Computed values

## Zn₃Au₂Cu₉Pd₂Sb₂(0 0 1) surface (space group P4mm), slab: large
learned potential, on a structure that it relaxed and DFT didn't results
S adsorption energy from a machine-learned potential (geometry optimized with that potential, not DFT): -0.02 eV